Relaxed structures from a DFT study of these cases:
- N on Si's site with added H near the interface of Si4O5N2 on Si(001)
- N on Si's site near the interface of Si4O5N2 on Si(001)

They can include metastable forms and reference structures, such as a clean host or a free molecule. Learned potentials proposed many of the starting structures, and made any amorphous part.

A periodic cell (H7N23O54Si153, charge +2), relaxed in r2SCAN:
237
Lattice="11.5491 0 0 0 11.5491 0 -0.5436 -0.5228 28.8671" pbc="T T T"
O 10.911 7.295 0.173
O 3.296 11.347 0.336
O 0.386 11.376 0.323
Si 10.293 11.445 0.51
Si 2.189 3.567 0.64
Si 9.295 3.861 0.576
O 5.138 6.034 0.598
Si 4.567 7.547 0.649
Si 4.94 11.263 0.613
Si 5.188 3.29 0.815
Si 9.464 7.459 0.999
Si 2.264 7.602 0.999
Si 1.84 11.37 1.128
Si 9.561 1.819 1.858
O 5.526 8.077 1.863
Si 5.459 5.24 2.033
Si 1.784 5.54 2.009
Si 9.546 9.592 1.962
Si 5.473 1.471 2.138
Si 1.833 1.85 2.238
Si 9.37 5.534 2.237
Si 5.522 9.675 2.278
Si 1.811 9.43 2.371
Si 7.548 1.762 3.285
Si 7.374 5.62 3.412
Si 11.4 5.573 3.424
Si 7.602 9.666 3.382
Si 11.375 1.894 3.455
Si 3.634 5.574 3.499
Si 11.336 9.468 3.513
Si 3.69 1.762 3.633
Si 3.677 9.582 3.732
Si 7.478 7.622 4.696
Si 7.565 -0.05 4.809
Si 7.451 3.696 4.769
Si 11.344 7.507 4.809
Si 11.358 11.453 4.796
Si 3.681 3.721 4.937
Si 11.396 3.754 4.905
Si 3.687 7.527 4.864
Si 3.627 -0.081 5.033
Si 9.394 3.698 6.149
Si 9.387 7.533 6.117
Si 5.629 -0.063 6.207
Si 9.455 -0.082 6.18
Si 1.731 7.537 6.18
Si 5.618 7.564 6.183
Si 1.682 -0.062 6.264
Si 1.773 3.769 6.316
Si 5.587 3.759 6.281
Si 9.37 5.62 7.504
Si 1.672 9.464 7.523
Si 5.628 9.496 7.52
Si 9.385 9.491 7.465
Si 1.716 1.823 7.632
Si 5.622 1.81 7.596
Si 9.444 1.802 7.572
Si 1.792 5.74 7.708
Si 5.567 5.726 7.675
Si 3.646 9.746 8.723
Si 11.296 9.559 8.848
Si 3.681 1.827 8.901
Si 7.53 1.765 8.946
Si 7.52 5.618 8.949
Si 11.302 5.576 8.875
Si 7.516 9.501 8.914
Si 11.353 1.787 8.965
Si 3.685 5.872 9.231
Si 11.061 7.586 10.037
Si 7.398 7.567 10.244
Si -0.189 -0.151 10.324
Si 7.517 -0.156 10.318
Si 3.667 -0.104 10.308
Si -0.186 3.688 10.318
Si 3.694 3.724 10.307
Si 7.51 3.675 10.288
N 3.72 7.255 10.537
H 1.008 7.62 10.738
Si 5.331 7.498 11.484
Si 1.774 3.592 11.644
Si 9.424 3.626 11.626
Si 9.343 7.602 11.646
Si 1.765 -0.203 11.677
Si 5.574 -0.194 11.669
Si 9.443 -0.161 11.687
Si 5.605 3.631 11.664
Si 2.329 7.42 11.677
Si 9.484 5.6 12.833
Si 5.54 5.642 12.859
Si 5.567 1.708 13.042
Si 1.811 5.507 12.967
Si 1.934 9.406 13.029
Si 5.554 9.423 13.028
Si 1.746 1.703 13.08
Si 9.442 1.746 13.068
Si 9.454 9.484 13.069
Si 7.528 5.784 14.045
Si -0.196 5.448 14.226
Si 3.725 5.63 14.349
Si -0.097 9.345 14.326
Si -0.183 1.671 14.447
Si 7.484 1.703 14.395
Si 3.678 1.778 14.453
Si 7.532 9.575 14.469
Si 3.752 9.446 14.56
Si 7.32 3.851 15.274
Si -0.113 7.342 15.532
Si 7.531 7.535 15.603
Si 3.75 -0.119 15.842
Si -0.254 3.598 15.814
Si 3.616 3.766 15.778
Si -0.146 11.246 15.772
Si 3.74 7.449 15.89
Si 7.619 -0.054 16.04
Si 9.069 3.846 16.737
Si 5.632 4.424 16.812
Si 9.493 7.068 16.785
Si 1.688 6.861 16.946
Si 1.752 0.132 17.036
H 1.718 1.631 17.012
Si 5.785 6.778 16.964
Si 1.699 4.351 17.078
Si 5.596 -0.068 17.328
N 9.298 5.409 17.406
Si 9.703 -0.094 17.457
O 8.312 2.728 17.745
O 1.369 7.832 18.231
O 5.374 10.08 18.209
O 6.068 3.93 18.344
N 5.663 1.323 18.425
N 9.782 7.609 18.415
O 9.473 10.196 18.446
O 10.274 1.078 18.488
O 1.969 3.677 18.549
O 6.292 6.95 18.511
Si 6.922 2.568 18.604
Si 9.707 5.98 18.954
Si 1.854 -0.083 19.381
Si 9.391 8.909 19.43
O 11.139 5.417 19.458
N 3.573 -0.127 19.606
O 3.421 8.641 19.552
Si 4.436 9.911 19.557
Si 1.813 8.35 19.699
Si 4.55 1.3 19.797
N 1.051 1.456 19.946
Si 7.14 7.035 19.9
Si 10.871 1.294 20.015
Si 1.924 3.01 20.039
N 7.802 8.638 20.014
O 7.435 2.285 20.097
N 8.488 5.898 20.125
N 1.196 9.965 20.07
N 3.49 2.502 20.567
O 1.364 7.073 20.677
O 7.565 -0.328 20.794
Si 0.447 5.676 20.825
O 10.379 8.999 20.763
O 5.418 9.679 20.816
O 10.595 -0.037 20.878
O 10.151 2.476 20.865
H 6.138 6.806 20.939
O 1.325 4.266 20.974
Si 7.023 9.721 21.073
Si 7.067 1.159 21.233
Si -0.104 10.176 21.189
N 5.385 1.148 21.34
Si 9.017 5.626 21.738
N 10.751 5.86 22.033
H 2.925 0.5 22.088
Si 3.896 1.598 22.079
Si 9.272 2.65 22.249
O 8.637 4.131 22.217
O 8.021 1.624 22.449
O 8.094 6.675 22.559
O 7.331 9.256 22.605
O 0.526 10.382 22.677
Si 7.234 7.804 23.324
O 5.644 7.428 23.372
O 10.205 2.431 23.541
O 3.957 2.043 23.646
Si 10.959 6.163 23.724
H 1.241 4.715 23.755
O 10.792 7.747 24.08
Si 1.01 10.893 24.17
N 0.86 5.466 24.315
O 3.228 8.098 24.342
O 2.521 -0.07 24.368
H 7.075 4.372 24.351
O 9.646 5.53 24.462
O 0.066 0.558 24.653
Si 4.708 7.518 24.689
Si 3.584 1.039 24.914
Si 10.492 1.674 24.937
N 7.839 7.747 24.927
N 0.879 9.485 25.13
N 7.109 4.952 25.178
Si 8.386 6.083 25.323
O 4.92 0.276 25.425
O 4.599 6.036 25.382
Si 10.905 8.759 25.351
Si 2.197 8.505 25.547
O 9.791 9.922 25.459
O 9.208 0.934 25.595
N 5.382 8.627 25.825
O 10.985 2.803 25.973
Si 1.348 5.555 25.968
Si 7.065 8.838 26.036
N 7.276 10.561 26.033
O 3.032 1.952 26.133
Si 5.731 5.152 26.169
O 1.812 7.081 26.226
Si 8.901 11.034 26.248
O 2.474 4.473 26.399
Si 5.937 -0.07 26.653
O 10.883 7.919 26.731
O 2.957 9.381 26.666
N 5.096 3.679 26.798
Si 3.401 3.29 27.004
N 0.006 5.261 27.021
N 8.869 6.154 26.953
Si 4.456 9.112 27.17
O 6.496 1.306 27.311
Si -0.404 3.622 27.346
O 6.288 6.037 27.428
Si 10.458 6.516 27.43
O 7.457 8.389 27.558
O 9.215 -0.492 27.853
Si 6.079 2.76 27.923
Si 7.622 6.802 27.943
N 5.096 10.554 27.885
O 0.711 2.826 28.199
O 4.391 7.911 28.238
O 9.891 3.598 28.34
O 7.423 3.454 28.502
H 1.193 7.333 28.518
N 3.184 2.992 28.728

A periodic cell (H7N23O54Si153, charge +2), relaxed in r2SCAN:
237
Lattice="11.5491 0 0 0 11.5491 0 -0.5436 -0.5228 28.8671" pbc="T T T"
O 10.914 7.281 0.172
O 0.402 11.328 0.313
O 3.312 11.31 0.343
Si 10.309 11.403 0.5
Si 2.2 3.539 0.645
Si 9.302 3.829 0.585
O 5.154 6.01 0.595
Si 4.58 7.523 0.649
Si 4.957 11.237 0.618
Si 5.198 3.265 0.82
Si 9.467 7.436 0.998
Si 2.277 7.574 1.002
Si 1.852 11.329 1.123
Si 9.572 1.762 1.852
O 5.546 8.051 1.857
Si 5.473 5.218 2.031
Si 1.792 5.512 2.011
Si 9.554 9.565 1.967
Si 5.495 1.439 2.138
Si 1.843 1.808 2.238
Si 9.377 5.51 2.239
Si 5.538 9.647 2.284
Si 1.823 9.398 2.382
Si 7.578 1.678 3.292
Si 11.383 1.81 3.449
Si 11.409 5.546 3.423
Si 7.384 5.591 3.419
Si 7.618 9.633 3.393
Si 3.647 5.546 3.492
Si 11.343 9.438 3.514
Si 3.705 1.686 3.629
Si 3.692 9.551 3.738
Si 7.513 3.633 4.727
Si 7.499 7.597 4.707
Si 11.354 7.484 4.814
Si 11.391 11.394 4.837
Si 3.699 3.668 4.893
Si 11.37 3.694 4.86
Si 3.699 7.495 4.867
Si 7.567 11.434 4.859
Si 3.644 11.419 5.07
Si 9.406 7.523 6.137
Si 1.756 3.617 6.211
Si 5.64 3.608 6.183
Si 9.414 3.692 6.175
Si 1.743 7.516 6.178
Si 5.632 7.535 6.18
Si 9.479 11.426 6.206
Si 5.626 11.347 6.282
Si 1.715 11.35 6.327
Si 1.695 5.611 7.546
Si 5.686 5.599 7.516
Si 9.414 5.629 7.547
Si 9.444 9.465 7.51
Si 1.709 1.747 7.62
Si 5.635 1.735 7.593
Si 9.452 1.783 7.575
Si 1.75 9.37 7.652
Si 5.587 9.384 7.654
Si 3.689 5.295 8.671
Si 3.679 1.73 8.878
Si 11.345 5.627 8.94
Si 7.552 9.492 8.919
Si 11.343 9.494 8.912
Si 7.539 1.754 8.951
Si 11.355 1.778 8.969
Si 7.53 5.622 8.962
Si 3.662 9.377 9.108
Si -0.181 -0.153 10.325
Si 7.52 -0.157 10.33
Si 3.657 -0.128 10.299
Si 3.678 3.627 10.281
Si -0.185 3.698 10.299
Si 7.519 3.679 10.279
Si -0.107 7.605 10.258
Si 7.465 7.595 10.27
N 3.668 8.288 10.772
H 3.647 9.135 11.358
Si 1.758 3.676 11.635
Si 5.598 3.687 11.626
Si 9.431 3.659 11.625
Si 9.464 7.621 11.625
Si 1.907 7.675 11.61
Si 5.414 7.724 11.573
Si 1.754 -0.135 11.702
Si 5.567 -0.139 11.678
Si 9.45 -0.139 11.693
Si 9.468 5.641 12.831
Si 5.444 5.73 12.79
Si 1.833 5.651 12.899
Si 5.552 1.781 13.038
Si 1.743 1.79 13.077
Si 9.434 1.781 13.061
Si 1.782 9.514 13.124
Si 5.611 9.549 13.142
Si 9.439 9.509 13.075
Si 7.468 5.859 13.976
Si -0.186 5.517 14.189
Si 3.688 5.697 14.339
Si -0.192 1.738 14.441
Si 7.475 1.766 14.39
Si -0.182 9.447 14.422
Si 3.666 1.837 14.455
Si 7.56 9.655 14.529
Si 3.704 9.492 14.556
Si 7.284 3.931 15.24
Si -0.128 7.392 15.533
Si 7.51 7.575 15.586
Si -0.191 -0.198 15.819
Si 3.722 -0.07 15.836
Si -0.26 3.671 15.789
Si 3.598 3.83 15.764
Si 3.724 7.505 15.894
Si 7.614 0.024 16.062
Si 9.05 3.908 16.7
Si 5.611 4.481 16.804
Si 9.475 7.104 16.773
Si 1.672 6.909 16.948
Si 1.736 0.197 17.046
H 1.717 1.696 17.032
Si 5.771 6.831 16.962
Si 1.686 4.402 17.076
Si 5.574 -0.02 17.319
N 9.283 5.451 17.401
Si 9.673 -0.01 17.492
O 8.283 2.778 17.691
O 1.353 7.881 18.233
O 5.366 10.129 18.206
O 6.057 3.978 18.332
N 5.64 1.376 18.409
N 9.758 7.656 18.402
O 10.23 1.151 18.535
O 1.958 3.717 18.543
O 6.289 6.997 18.506
O 9.46 10.252 18.452
Si 6.909 2.612 18.579
Si 9.698 6.026 18.946
Si 1.845 -0.036 19.385
O 11.136 5.473 19.447
Si 9.377 8.955 19.423
O 3.413 8.687 19.547
N 3.564 -0.081 19.604
Si 4.428 9.958 19.555
Si 1.806 8.397 19.698
Si 4.538 1.35 19.786
Si 7.136 7.074 19.897
Si 10.865 1.342 20.045
N 1.043 1.501 19.955
Si 1.917 3.055 20.036
N 7.794 8.677 20.018
O 7.446 2.306 20.062
N 8.485 5.935 20.12
N 1.188 10.011 20.07
N 3.481 2.545 20.567
O 1.358 7.119 20.676
O 7.562 -0.296 20.801
Si 0.443 5.721 20.817
O 10.371 9.039 20.752
O 5.408 9.722 20.815
O 10.595 0.007 20.904
O 10.157 2.527 20.899
H 6.133 6.838 20.935
O 1.321 4.313 20.966
Si 7.013 9.755 21.08
Si 7.065 1.198 21.214
Si -0.111 10.209 21.19
N 5.383 1.197 21.322
Si 9.015 5.659 21.732
N 10.75 5.884 22.028
H 2.928 0.529 22.08
Si 3.896 1.63 22.074
O 8.624 4.171 22.224
Si 9.259 2.691 22.268
O 8.003 1.67 22.439
O 8.099 6.712 22.552
O 7.312 9.282 22.612
O 0.522 10.385 22.681
Si 7.229 7.825 23.325
O 5.643 7.43 23.372
O 3.965 2.051 23.648
O 10.178 2.454 23.566
Si 10.962 6.166 23.722
H 1.234 4.703 23.752
O 10.804 7.748 24.084
Si 1.006 10.899 24.171
H 7.072 4.382 24.337
N 0.859 5.457 24.314
O 3.228 8.094 24.343
O 2.517 -0.061 24.361
O 9.646 5.536 24.455
O 0.058 0.565 24.644
Si 4.707 7.511 24.689
Si 3.587 1.04 24.91
Si 10.484 1.676 24.945
N 7.838 7.75 24.927
N 0.881 9.491 25.135
N 7.111 4.95 25.173
Si 8.386 6.085 25.317
O 4.916 0.268 25.425
O 4.6 6.027 25.38
Si 10.91 8.759 25.354
O 9.793 9.919 25.449
Si 2.196 8.503 25.547
O 9.204 0.929 25.605
N 5.382 8.616 25.828
O 10.986 2.796 25.987
Si 1.349 5.548 25.968
Si 7.063 8.831 26.041
N 7.276 10.552 26.033
O 3.034 1.95 26.131
Si 5.734 5.144 26.167
O 1.806 7.077 26.22
Si 8.901 11.024 26.245
O 2.478 4.471 26.409
Si 5.935 -0.082 26.652
O 10.883 7.918 26.735
O 2.958 9.372 26.67
N 5.101 3.671 26.802
N 8.872 6.15 26.947
Si 3.406 3.283 27.008
N 0.008 5.254 27.024
Si 4.456 9.098 27.172
O 6.497 1.294 27.309
Si -0.397 3.616 27.357
O 6.292 6.027 27.427
Si 10.46 6.51 27.427
O 7.456 8.379 27.562
O 9.226 11.029 27.847
Si 6.085 2.747 27.924
Si 7.625 6.791 27.942
N 5.102 10.537 27.885
O 0.72 2.815 28.203
O 4.389 7.895 28.238
O 9.903 3.587 28.358
O 7.434 3.43 28.505
H 1.205 7.309 28.522
N 3.193 2.969 28.732

A periodic cell (H7N23O54Si153, charge +2), relaxed in r2SCAN:
237
Lattice="11.5491 0 0 0 11.5491 0 -0.5436 -0.5228 28.8671" pbc="T T T"
O 10.939 7.281 0.159
O 0.428 11.349 0.33
O 3.335 11.327 0.368
Si 10.332 11.423 0.509
Si 2.209 3.547 0.648
Si 9.329 3.831 0.563
O 5.174 6.016 0.608
Si 4.981 11.262 0.622
Si 4.608 7.533 0.656
Si 5.201 3.265 0.811
Si 9.5 7.44 0.995
Si 2.305 7.578 1.013
Si 1.873 11.349 1.14
O 5.596 8.073 1.841
Si 9.621 1.791 1.861
Si 5.501 5.219 2.039
Si 1.828 5.518 2.04
Si 9.586 9.574 1.971
Si 5.525 1.462 2.162
Si 9.427 5.505 2.228
Si 1.87 1.83 2.264
Si 5.572 9.656 2.303
Si 1.847 9.401 2.395
Si 7.63 1.716 3.279
Si 11.442 5.538 3.436
Si 7.434 5.578 3.406
Si 7.657 9.655 3.396
Si 11.422 1.847 3.481
Si 3.682 5.538 3.513
Si 11.368 9.46 3.525
Si 3.729 1.713 3.651
Si 3.714 9.554 3.748
Si 7.56 7.597 4.677
Si 7.634 -0.072 4.836
Si 7.542 3.643 4.752
Si 11.403 7.488 4.81
Si -0.094 3.717 4.921
Si 3.734 3.68 4.944
Si 3.746 7.494 4.882
Si 11.448 11.411 4.858
Si 3.683 11.427 5.075
Si 5.714 7.55 6.146
Si 9.451 7.524 6.125
Si 9.524 -0.113 6.211
Si 5.682 3.659 6.224
Si 9.465 3.688 6.17
Si 1.77 7.528 6.183
Si 5.7 11.431 6.228
Si 1.829 3.722 6.329
Si 1.759 11.368 6.361
Si 5.722 5.633 7.52
Si 9.496 5.617 7.526
Si 5.708 9.469 7.516
Si 9.527 9.464 7.503
Si 1.76 1.773 7.646
Si 5.635 1.763 7.612
Si 9.483 1.786 7.584
Si 1.859 5.714 7.679
Si 1.848 9.363 7.658
Si 7.554 1.748 8.942
Si -0.149 5.647 8.945
Si 7.602 5.619 8.913
Si -0.139 9.457 8.927
Si 7.608 9.477 8.882
Si 3.695 1.745 8.958
Si -0.166 1.77 8.973
Si 3.888 5.955 8.98
Si 3.869 9.164 8.96
N 4.288 7.576 9.755
Si 7.525 7.563 10.229
Si -0.164 -0.177 10.313
Si 7.531 -0.178 10.3
Si -0.17 3.699 10.292
Si 7.518 3.681 10.255
Si 3.694 3.805 10.251
Si 11.288 7.576 10.305
Si 3.68 11.245 10.276
H 2.705 7.525 11.052
Si 5.394 7.592 11.215
Si 5.563 -0.178 11.644
Si 9.425 3.643 11.604
Si 1.768 3.682 11.634
Si 5.588 3.67 11.614
Si 9.38 7.603 11.642
Si 1.763 -0.211 11.686
Si 9.449 -0.167 11.67
Si 1.478 7.546 11.862
Si 5.381 5.742 12.691
Si 9.395 5.605 12.84
Si 5.484 9.417 12.942
Si 1.742 1.746 13.021
Si 5.539 1.745 12.991
Si 9.418 1.754 13.032
Si 1.617 5.544 13.04
Si 9.377 9.492 13.07
Si 1.682 9.486 13.157
Si 7.367 5.821 13.951
Si 11.211 5.407 14.301
Si 3.62 5.676 14.28
Si -0.208 1.707 14.42
Si 7.448 1.731 14.367
Si 3.65 1.798 14.423
Si 7.431 9.583 14.43
Si -0.265 9.443 14.454
Si 3.658 9.434 14.486
Si 7.242 3.893 15.222
Si -0.187 7.36 15.533
Si 7.462 7.54 15.555
Si 3.573 3.802 15.713
Si -0.241 -0.209 15.825
Si 3.702 -0.129 15.783
Si 11.22 3.586 15.843
Si 3.689 7.466 15.855
Si 7.553 -0.041 16.007
Si 8.992 3.862 16.712
Si 5.571 4.449 16.79
Si 9.421 7.074 16.769
Si 5.733 6.799 16.948
Si 1.634 6.877 16.919
Si 1.718 0.155 17.014
H 1.728 1.655 17.006
Si 1.659 4.362 17.054
Si 5.531 -0.057 17.299
N 9.227 5.416 17.398
Si 9.627 -0.034 17.489
O 8.223 2.732 17.692
O 1.33 7.846 18.212
O 5.325 10.097 18.195
O 6 3.942 18.321
N 5.598 1.333 18.402
N 9.711 7.622 18.4
O 9.428 10.221 18.445
O 10.164 1.122 18.549
O 1.956 3.691 18.525
O 6.258 6.969 18.494
Si 6.851 2.578 18.576
Si 9.653 5.993 18.94
Si 1.809 -0.067 19.356
O 11.094 5.439 19.435
Si 9.344 8.927 19.419
O 3.382 8.653 19.544
Si 4.394 9.926 19.547
N 3.525 -0.117 19.601
Si 1.774 8.365 19.676
Si 4.5 1.31 19.781
N 1.006 1.475 19.926
Si 7.099 7.05 19.888
Si 10.828 1.315 20.043
Si 1.888 3.025 20.014
N 7.76 8.653 20.015
N 1.151 9.98 20.041
O 7.388 2.295 20.065
N 8.447 5.909 20.122
N 3.448 2.514 20.557
O 1.324 7.089 20.657
O 10.34 9.015 20.748
O 7.53 -0.313 20.792
Si 0.411 5.692 20.797
O 5.378 9.697 20.807
O 10.576 -0.017 20.915
O 10.124 2.501 20.899
O 1.288 4.284 20.944
H 6.099 6.817 20.93
Si 6.983 9.738 21.071
Si 7.026 1.178 21.212
Si -0.132 10.18 21.178
N 5.344 1.158 21.321
Si 8.99 5.64 21.73
N 10.728 5.863 22.019
H 2.878 0.522 22.084
Si 3.86 1.609 22.066
O 8.598 4.155 22.231
Si 9.227 2.671 22.266
O 7.968 1.652 22.436
O 8.088 6.699 22.558
O 7.293 9.274 22.606
O 0.528 10.35 22.662
Si 7.224 7.82 23.323
O 5.639 7.421 23.379
O 3.949 2.037 23.64
O 10.148 2.443 23.565
H 1.269 4.744 23.719
Si 10.955 6.162 23.707
O 10.794 7.747 24.065
Si 1.01 10.879 24.148
H 7.067 4.389 24.341
N 0.859 5.464 24.3
O 3.233 8.098 24.349
O 2.52 -0.08 24.366
O 9.649 5.533 24.46
O 0.055 0.547 24.6
Si 4.71 7.516 24.697
Si 3.586 1.028 24.906
Si 10.497 1.665 24.931
N 7.838 7.752 24.926
N 0.883 9.481 25.126
N 7.112 4.954 25.178
Si 8.389 6.088 25.316
Si 10.911 8.751 25.339
O 4.923 0.265 25.422
O 4.602 6.037 25.398
O 9.797 9.914 25.452
O 9.228 0.929 25.625
Si 2.199 8.502 25.552
N 5.386 8.627 25.831
O 11.046 2.775 25.962
Si 1.355 5.546 25.952
Si 7.07 8.834 26.042
N 7.289 10.556 26.041
O 3.045 1.94 26.134
Si 5.74 5.152 26.175
O 1.819 7.071 26.223
Si 8.916 11.022 26.254
O 2.48 4.462 26.394
Si 5.946 -0.076 26.647
O 10.894 7.909 26.718
O 2.956 9.374 26.678
N 5.107 3.675 26.803
N 8.877 6.153 26.946
Si 3.413 3.28 26.997
N 0.014 5.247 27.005
Si 4.459 9.107 27.174
O 6.508 1.3 27.301
Si -0.385 3.607 27.329
O 6.302 6.028 27.439
Si 10.47 6.505 27.415
O 7.463 8.382 27.564
Si 6.091 2.749 27.922
Si 7.638 6.796 27.947
N 5.109 10.548 27.887
O 9.246 11.024 27.857
O 0.711 2.827 28.224
O 4.397 7.904 28.24
O 9.878 3.566 28.28
O 7.426 3.431 28.535
H 1.232 7.302 28.531
N 3.197 2.973 28.728

A periodic cell (H7N23O54Si153, charge +1, net moment 1 μB), relaxed in r2SCAN:
237
Lattice="11.5491 0 0 0 11.5491 0 -0.5436 -0.5228 28.8671" pbc="T T T"
O 10.913 7.273 0.17
O 0.398 11.307 0.304
O 3.307 11.288 0.335
Si 10.304 11.385 0.498
Si 9.303 3.813 0.592
O 5.153 5.995 0.598
Si 4.951 11.222 0.626
Si 2.197 3.525 0.652
Si 4.576 7.507 0.654
Si 5.197 3.254 0.829
Si 9.468 7.42 1.005
Si 2.275 7.555 1.014
Si 1.847 11.312 1.123
Si 9.566 1.736 1.832
O 5.551 8.038 1.85
Si 5.471 5.206 2.041
Si 1.791 5.493 2.022
Si 9.553 9.548 1.969
Si 5.487 1.424 2.139
Si 1.836 1.788 2.234
Si 9.376 5.495 2.244
Si 5.536 9.631 2.29
Si 1.819 9.385 2.384
Si 7.58 1.657 3.28
Si 11.364 1.789 3.435
Si 11.406 5.524 3.436
Si 7.384 5.571 3.429
Si 7.616 9.613 3.399
Si 3.646 5.526 3.506
Si 11.341 9.414 3.521
Si 3.697 1.676 3.632
Si 3.689 9.529 3.743
Si 7.512 3.6 4.723
Si 7.491 7.58 4.72
Si 11.359 7.466 4.827
Si 11.388 11.376 4.832
Si 3.698 3.643 4.903
Si 11.363 3.654 4.85
Si 3.697 7.477 4.878
Si 7.563 11.418 4.858
Si 3.642 11.402 5.067
Si 9.405 7.512 6.144
Si 1.734 3.601 6.205
Si 5.654 3.589 6.182
Si 9.412 3.682 6.176
Si 1.745 7.492 6.202
Si 5.627 7.513 6.201
Si 9.476 11.418 6.206
Si 1.71 11.335 6.326
Si 5.622 11.332 6.284
Si 1.706 5.555 7.529
Si 5.686 5.55 7.502
Si 9.441 9.459 7.514
Si 1.717 1.726 7.618
Si 5.629 1.712 7.597
Si 9.452 1.776 7.578
Si 9.417 5.624 7.558
Si 1.763 9.362 7.661
Si 5.569 9.375 7.667
Si 3.697 5.305 8.701
Si 3.678 1.669 8.903
Si 11.364 5.63 8.934
Si 7.543 9.49 8.92
Si 11.346 9.491 8.912
Si 7.535 1.753 8.95
Si 11.362 1.777 8.966
Si 7.519 5.626 8.959
Si 3.655 9.361 9.159
H 3.684 7.105 10
Si -0.178 -0.152 10.324
Si 3.657 -0.179 10.347
Si 7.521 -0.156 10.332
Si 3.682 3.577 10.258
Si -0.176 3.701 10.297
Si 7.518 3.682 10.278
Si -0.091 7.607 10.264
Si 7.448 7.597 10.279
N 3.665 7.993 10.565
Si 1.774 3.695 11.626
Si 5.588 3.707 11.618
Si 9.434 3.66 11.617
Si 9.465 7.621 11.618
Si 1.953 7.721 11.595
Si 5.375 7.77 11.571
Si 1.75 -0.104 11.713
Si 5.572 -0.107 11.689
Si 9.452 -0.137 11.691
Si 9.471 5.642 12.827
Si 5.447 5.759 12.778
Si 1.84 5.682 12.881
Si 5.56 1.81 13.038
Si 1.741 1.818 13.079
Si 9.438 1.785 13.059
Si 1.831 9.541 13.102
Si 9.446 9.507 13.068
Si 5.577 9.58 13.128
Si 7.469 5.859 13.97
Si -0.176 5.522 14.179
Si 3.692 5.709 14.331
Si -0.19 1.744 14.442
Si 7.479 1.775 14.389
Si -0.154 9.441 14.391
Si 3.669 1.853 14.452
Si 7.551 9.648 14.505
Si 3.707 9.516 14.572
Si 7.293 3.937 15.242
Si -0.123 7.397 15.525
Si 7.514 7.578 15.579
Si -0.182 -0.206 15.804
Si 3.726 -0.048 15.843
Si -0.256 3.678 15.787
Si 3.603 3.843 15.761
Si 3.728 7.514 15.891
Si 7.614 0.021 16.049
Si 9.056 3.916 16.698
Si 5.617 4.487 16.802
Si 9.48 7.113 16.765
Si 1.676 6.914 16.941
Si 1.734 0.207 17.041
H 1.7 1.706 17.041
Si 5.775 6.836 16.955
Si 1.69 4.408 17.071
Si 5.58 -0.012 17.316
N 9.286 5.461 17.399
Si 9.677 -0.013 17.478
O 8.294 2.788 17.702
O 1.356 7.883 18.233
O 5.371 10.137 18.208
O 6.061 3.983 18.334
N 5.649 1.381 18.413
N 9.763 7.663 18.4
O 10.239 1.147 18.527
O 1.964 3.726 18.544
O 6.292 7.003 18.504
O 9.459 10.26 18.454
Si 6.916 2.62 18.579
Si 9.703 6.034 18.94
Si 1.847 -0.031 19.377
O 11.139 5.479 19.447
Si 9.379 8.961 19.42
O 3.416 8.692 19.547
N 3.567 -0.077 19.605
Si 4.432 9.963 19.552
Si 1.808 8.401 19.694
Si 4.543 1.353 19.785
Si 7.14 7.076 19.891
Si 10.868 1.343 20.036
N 1.046 1.506 19.954
Si 1.921 3.059 20.032
N 7.797 8.679 20.019
O 7.449 2.31 20.065
N 8.49 5.939 20.117
N 1.192 10.015 20.068
N 3.484 2.548 20.568
O 1.361 7.123 20.678
O 7.564 -0.296 20.808
Si 0.446 5.724 20.815
O 10.373 9.043 20.752
O 5.409 9.724 20.815
O 10.6 0.011 20.902
O 10.159 2.526 20.895
H 6.139 6.839 20.931
O 1.325 4.317 20.967
Si 7.014 9.755 21.081
Si 7.066 1.2 21.213
Si -0.108 10.212 21.187
N 5.385 1.198 21.324
Si 9.018 5.66 21.728
N 10.752 5.882 22.027
H 2.926 0.53 22.077
Si 3.896 1.629 22.073
O 8.629 4.17 22.22
Si 9.263 2.689 22.265
O 8.004 1.671 22.439
O 8.1 6.709 22.549
O 7.308 9.277 22.613
O 0.521 10.384 22.68
Si 7.228 7.819 23.325
O 5.643 7.421 23.371
O 3.966 2.044 23.649
O 10.18 2.449 23.564
H 1.237 4.697 23.748
Si 10.963 6.157 23.722
O 10.807 7.739 24.082
Si 1.005 10.893 24.172
H 7.072 4.374 24.336
N 0.858 5.445 24.314
O 3.228 8.081 24.34
O 2.516 -0.066 24.359
O 9.643 5.529 24.452
O 0.057 0.56 24.646
Si 4.707 7.499 24.691
Si 3.587 1.033 24.913
Si 10.479 1.669 24.946
N 7.837 7.741 24.926
N 0.881 9.483 25.131
N 7.111 4.94 25.172
Si 8.385 6.076 25.319
O 4.913 0.257 25.426
O 4.601 6.013 25.376
Si 10.909 8.751 25.352
O 9.791 9.91 25.436
Si 2.196 8.493 25.544
O 9.198 0.915 25.596
N 5.379 8.602 25.83
O 10.973 2.787 25.992
Si 1.348 5.537 25.969
Si 7.06 8.819 26.044
N 7.271 10.54 26.03
O 3.032 1.944 26.131
Si 5.734 5.131 26.169
O 1.804 7.068 26.214
Si 8.898 11.01 26.242
O 2.479 4.462 26.408
Si 5.93 -0.096 26.657
O 10.881 7.91 26.732
O 2.958 9.363 26.663
N 5.101 3.659 26.804
N 8.871 6.142 26.946
Si 3.405 3.274 27.016
N 0.006 5.245 27.019
Si 4.453 9.083 27.177
O 6.49 1.281 27.308
Si -0.399 3.608 27.363
O 6.293 6.016 27.425
Si 10.46 6.502 27.429
O 7.455 8.367 27.562
O 9.228 11.006 27.837
Si 6.084 2.735 27.933
Si 7.626 6.779 27.949
N 5.1 10.52 27.887
O 0.726 2.81 28.197
O 4.376 7.872 28.232
O 9.905 3.586 28.365
O 7.44 3.415 28.497
H 1.209 7.283 28.529
N 3.192 2.958 28.735
